First-principles data

Compound, Case, Method, Shortest bond from adsorbate H to surface Si [Å]
atomic H on Si-terminated IrSi(011) (b < a < c setting) with 7.6 Si per nm² preadsorbed, 1.57 nm² cell, rev-vdW-DF2, 1.50